Calculated properties

With HSE06 on r2SCAN+rVV10 geometries, we obtain for rock salt AlN with Be on 12.5% of the cation sites and Sn on 12.5% of the cation sites (stress-free, one quasi-random Al36Be6Sn6N48 cell) (remark: not checked against measurements) a highest filled level relative to the wurtzite phase's (aligned at the anions) of 0.10 eV and a lowest empty level relative to the wurtzite phase's (aligned at the anions) of 1.24 eV.

With HSE06 on r2SCAN+rVV10 geometries, we obtain for rock salt ZnO with Se on 2.08% of the anion sites (stress-free, Zn48O47Se cell) (remark: not checked against measurements) a highest filled level relative to the wurtzite phase's (aligned at the anions) of 0.06 eV and a lowest empty level relative to the wurtzite phase's (aligned at the anions) of 0.22 eV.

With HSE06 on r2SCAN+rVV10 geometries, we obtain for rock salt Al0.67Sc0.33N with C on 4.17% of the anion sites and O on 4.17% of the anion sites (stress-free, one quasi-random Al32Sc16C2N44O2 cell) (remark: not checked against measurements) a highest filled level relative to the wurtzite phase's (aligned at the anions) of 0.61 eV and a lowest empty level relative to the wurtzite phase's (aligned at the anions) of -0.69 eV.

With HSE06 on r2SCAN+rVV10 geometries, we obtain for Al0.67Sc0.33N:Mg,Si (4.17 and 4.17 cat%, respectively), layered hexagonal structure with the layers fixed flat (σ = 0, single SQS configuration, Al28Sc16Si2Mg2N48) (remark: not checked against measurements) a highest filled level relative to the wurtzite phase's (aligned at the anions) of 1.13 eV and a lowest empty level relative to the wurtzite phase's (aligned at the anions) of -0.41 eV.